First-principles data

Ruddlesden-Popper ZrBa2O4 (#139), (001) facet, slab thickness = 6.7 Å by DFT (PBEsol) -> computed electronic band gap 2.72 eV
TaSiAs (#129), (100) facet, slab thickness = 8.7 Å by rVV10 -> density of states within about 0.2 eV of the Fermi energy 0.466 states/eV per atom
t-zirconium(IV) oxide, zirconium-site niobium (NbZr), sublattice concentration 1/8 by DFT-LDA -> unit-cell edge length a 3.553 Å, lattice parameter c 5.073 Å, average distance from the dopant site to its 8 nearest neighbors 2.179 Å, relative change in volume per atom -0.795 %
wurtzite boron monophosphide (#186), (11-20) facet, slab thickness = 6.3 Å by RPBE (remark: doubtful: it includes the strain energy of another functional's geometry) -> surface energy σ 1.53 J m-2
FeB-type NiY, (010) facet, slab thickness = 8.2 Å by DFT (PBEsol) -> WF 3.46 eV
Sc3AlInN5 (Cm) by HSEsol -> computed largest E_g near the Fermi energy 2.300 eV, computed gap between the highest occupied and lowest unoccupied levels 2.300 eV
TiSnSe4 (Pmn21) by rVV10 -> density of states within about 0.4 eV of the Fermi energy 0.401 states/eV per atom
LiAuSn (P63/mmc), Cd substituting for Au, 16.7% Cd by AM05 -> density of states within about 0.4 eV of the Fermi energy 0.277 states/eV per atom
hexagonal cadmium(II) telluride by MACE-MPA-0+D3(BJ) (machine-learned potential) -> enthalpy of formation -0.36 eV atom⁻¹; vs experiment: CdTe (F-43m): formation enthalpy = -102 kJ/mol (298 K)
hcp gold (#194), substitutional indium atom (InAu), sublattice concentration 1/36 by PET-MAD-S 1.6 (machine-learned potential) -> substitution energy -0.51 eV
Pb5S4Se (#12) by DFT (PBE) -> lowest ω_opt(Γ) (< 0 if imaginary) 33.08 cm⁻¹
Bi2Sb2S3Te3, sheet by DFT (PBE) (remark: doubtful) -> CBM depth below vacuum 5.12 eV
Na2RbBO3 (#59), oxygen-site hydrogen (HO) (5-fold site), dopant: H, 16.7% by DFT-LDA (remark: doubtful) -> total spin moment m_s of the cell 0.003 μB, highest spin moment of any atom 0.000 μB
GeSnC2 (#160), (11-20) facet, slab thickness = 3.4 Å by DFT (PBEsol) -> density of states within about 0.2 eV of the Fermi energy 0.391 states/eV per atom
Li2S (Immm), Bi substituting for S, under +3.6% of biaxial strain in the (110) plane, 1 in 8 by DFT (PBE) -> substitution energy 4.31 eV
Cd4S3O (#221) by MACE-MPA-0 (machine-learned potential) -> θ_D from the mean sound velocity 284.0 K